DFT results

PtCa₂Se in R3̄m | r²SCAN | electron effective mass 0.21 m_e
Na2Li3InO4 in C2 | PBEsol | electron effective mass 0.42 m_e
BiSc₂LiO₆ in R3 | LDA | electron effective mass 0.71 m_e
ordered Sr₀.₅Ca₀.₅Cd₂O₃ in C2 | PBEsol | electron effective mass 0.22 m_e
AuAg₂LiNa₂C₆ in C2 | HISS (remark: doubtful) | electron effective mass 0.39 m_e
MgHg₂PbTe₄ in I4̄ | r²SCAN (remark: doubtful) | electron effective mass 0.34 m_e
LiRbGeF₆ in P312 | r²SCAN+D3(BJ)-ATM | electron effective mass 0.66 m_e
Sc₄Ba₃O₉ in R3̄m | PBEsol (remark: doubtful) | electron effective mass 1.64 m_e